DFT results

HSE06+D3(BJ) gives an O vacancy near the interface of amorphous HfO2 on monolayer WS2 (5.1 Å into the amorphous HfO2 from interface 2, at a site bonded to 3 Hf) (remark: one site in one model; shallow levels aren't counted; the defect moves or rebonds away from this site; a lower structure may be missing) a stable charge state q for all Fermi levels in the gap of the WS2 monolayer of 2 e.